First-principles data

RPBE//r2SCAN+rVV10 gives the reaction O-H* + Si2Cl6 → O-Si(SiCl3)Cl2* + HCl (first ligand exchange; SiCl3 = trichlorosilyl) on 4H-SiC(0001):OH, one OH group per outermost Si (cell area 0.98 nm²) (remark: not checked against measurements; on the hexagonally stacked one of this polytype's two terraces) an adsorption energy E_ads of the reactant (negative = exothermic) of 0.36 eV, an E_rxn (non-interacting reactants to non-interacting products) of 1.18 eV, a final-state energy with the by-product desorbed, referenced to the isolated reactants (best site found) of 1.04 eV, an energy of reaction with all products still adsorbed, relative to the isolated reactants of 1.40 eV and a desorption energy of the gas-phase product of -0.22 eV.
r2SCAN on HSE06 geometries predicts that the Rh(Ga) defect in wurtzite gallium(III) nitride (P6₃mc) (charge +1, spin 1/2, about C1 symmetry, nucleus: N with 3 Ga at 1.94 to 1.98 Å and 1 Rh at 2.00 Å, 2.0 Å from the atom with the most spin) has a ¹⁴N quadrupole coupling constant e²qQ/h of 0.94 MHz and a local spin population from Voronoi analysis of 0.160 electrons.
r2SCAN molecular dynamics gives one impact of a neutral 25 eV Ar atom on aminated monoclinic HfO2(001), with 3.8 bridging NH2 and 3.8 bridging OH per nm², after adding 3.8 HF per nm² (θ = 0° from the surface normal, impact parameter b = 0.12 Å (F, height 0.3 Å) and 1.94 Å (Hf, depth 0.8 Å), T_slab = 0 K, depth = 0 at the topmost host atom, negative above) (remark: the total energy wasn't well conserved; one trajectory, not a mean) a kinetic energy of the target slab 1.2 fs into the simulation of 0.00 eV, a kinetic energy of the target slab 7.1 fs into the simulation of 0.00 eV, a kinetic energy of the target slab 13 fs into the simulation of 0.01 eV, a kinetic energy of the target slab 19 fs into the simulation of 0.65 eV, a kinetic energy of the target slab 22.7 fs into the simulation of 4.36 eV and a kinetic energy of the target slab 29.2 fs into the simulation of 12.54 eV.
TASK on r2SCAN+rVV10 geometries predicts that a ferroelectric o-phase (Pca21) HfO₂ (001) layer between two grounded Ti-terminated TiB₂ (0001) contacts (monodomain ferroelectric 8 cation layers thick, AlB₂-phase TiB₂ strained to be commensurate with it, sharp interfaces, zero of polarization at cubic fluorite) (remark: the same calculation in HSE06 missed its lab check) has an electron barrier Φe at the interface with negative bound polarization charge of 1.42 eV, an electron Schottky barrier height with polarization pointing toward the interface of 0.82 eV, a φBp at the interface where P points from the electrode into the film of 4.38 eV and a p-type SBH (polarization into the interface) of 4.99 eV.
CCSD(T)//ωB97X-D3(BJ) gives the gas-phase dissociative ionization e⁻ + SiCl3(NHtBu) → SiCl3⁺ + NHtBu + 2 e⁻ (remark: not checked against measurements) a 0 K thermochemical threshold energy of 12.38 eV.
rev-vdW-DF2 gives the band of the symmetric N-C stretch of CH3 bonded to N (3 modes per cell) at the reacting site after the step N-H* + Hf(NMe2)4 → N-Hf(NMe2)3* + HNMe2 on (0001) face of beta-Si₃N₄ carrying 6.0 NH₂ sites and 6.0 NH sites per nm² (1.5 nm² surface cell) (remark: the product may have lower forms) an avg. bond length (stretching bonds) of 1.454 angstrom.
LAK on r2SCAN geometries gives an O atom (neighbours Ga at 1.85 Å (which has 4 O), Ga at 1.97 Å (4 O), Ga at 2.35 Å (5 O), In at 2.42 Å (6 O); 2.65 Å from the defect) at an O vacancy (charge +1; the missing O was bonded to 1 In and 2 Ga; nearest metals Ga at 2.0 Å, In at 2.0 Å, Ga at 2.5 Å, Ga at 3.0 Å and Ga at 3.4 Å) in amorphous In-Ga oxide (In:Ga = 1:2) (remark: not checked against measurements; a learned potential made the glass; this form is never the stable one in HSE06) an A_iso(¹⁷O) of -41.6 MHz, a smallest-magnitude principal value of the ¹⁷O hyperfine tensor of -32.7 MHz, a ¹⁷O hyperfine coupling Ayy (intermediate-magnitude principal value) of -32.8 MHz and a largest-magnitude principal value of the ¹⁷O hyperfine tensor of -59.1 MHz.
r2SCAN+rVV10 gives NaCl-type AlN with beryllium substituting for 18.8% of the cations and charge-balancing vacancies at 6.25% of the nitrogen positions (fully relaxed, single Al₃₉Be₉N₄₅ SQS) a cell volume normalized per cation site of 16.27 Å^3.
HSE06 predicts that Au on a lattice site next to a vanadium interstitial in diamond cubic silicon (Fd-3m) (charge -1, spin 3/2, about C3v symmetry, nucleus: Si with 4 Si at 2.32 to 2.36 Å, 4.81 Å from the atom with the most spin, mean of 3 alike) (remark: sensitive to the k-mesh; the isotropic part lacks core polarization) has an isotropic hyperfine constant a(²⁹Si) of -14.4 MHz and an anisotropic ²⁹Si hyperfine constant b (A∥ = a + 2b) of -0.57 MHz.
r2SCAN with semicore states gives a Zn atom (bonded to 4 O at 1.95 to 2.05 Å) in amorphous indium-zinc oxide (2:1 In:Zn) (melt-quench model no. 5, without defects) (remark: such values missed their lab check; a learned potential made the glass) a QCC C_Q for Zn-67 of -13.5 MHz.
r²SCAN gives polar orthorhombic (Pca21) HfO₂ with Eu on 6.25% of the cation sites and compensating vacancies on 1.56% of the O sites (stress-free, single Hf₃₀Eu₂O₆₃ special quasirandom structure, collective polarization reversal through the Pbcm intermediate with oxygen crossing the cation planes) (remark: not checked against measurements) an activation barrier for ferroelectric switching of 169.9 meV per formula unit, an E_reversed − E_initial (dopants fixed in place) of 4.2 meV per formula unit and a switched charge density along c divided by two (Ps) of 68.2 μC/cm2.
LAK on r2SCAN geometries predicts that an O atom (bonded to 1 In and 2 Ga; 3.91 Å from the defect) at interstitial H (charge +1; as a hydroxyl; nearest metals Ga at 2.5 Å, In at 2.6 Å, Ga at 2.6 Å, Ga at 2.7 Å and In at 2.8 Å) in amorphous indium-gallium oxide (1:5 In:Ga) (remark: such values missed their lab check; a learned potential made the glass) has a ¹⁷O quadrupolar coupling constant C_Q of 5.07 MHz.
r2SCAN + defect scattering theory predicts that N at a vacancy of Au near Au on Al's site in purple gold (Fm-3m) (remark: not checked against measurements; spin-orbit coupling would change it) has a specific residual resistivity (dilute limit) of 21.0 μΩ cm per at.%.
HISS gives one absorbed water molecule (undissociated or split into a hydroxyl pair) in amorphous InGaZnO₄ at a reduced mass density of 5.53 g/cm³ (EF = Ec, gaseous water as reference) (remark: a learned potential made the glass; not checked against measurements, and a related check on crystals missed; without dispersion) a std. dev. of E_form over void-side sites for two hydroxyls at q = 0 of 0.46 eV.
r2SCAN on HSE06 geometries gives the Ca(Zr)–V(O) center in monoclinic zirconium dioxide (P2₁/c) (charge -1, spin 1/2, on the O site with 3 Zr at a mean 2.09 Å, about C1 symmetry, nucleus: Zr with 6 O at 2.05 to 2.27 Å, 3.48 Å from the atom with the most spin) (remark: hardly checked against measurements for such a metal; much of the isotropic part may be the PAW potential's error; the isotropic part is numerically unsure by about 3 MHz; the orbital term is left out, and may be large; the isotropic part lacks core polarization; in a test radical the isotropic part was over 25% off the all-electron value) an isotropic hyperfine parameter a for zirconium-91 of -47.9 MHz.
PBEsol predicts that lateral F transport along the coincidence interface of the (111) face of Ir with the Si-terminated (111) face of 3C-SiC (coincidence-site match of 4:3 surface cells, θ = 30°, SiC strain 1.9%, 1.9%) (remark: the same calculation in r2SCAN missed its lab check; an idealized interface) has an Ea along [-101], with any defect formation energy included of 2.01 eV, an Ea along [1-21], with any defect formation energy included of 2.01 eV, a change in diffusion activation energy from bulk to boundary (direction of lowest activation energy) of -1.27 eV and a Qgb,min − Q_bulk + E_seg of -3.65 eV.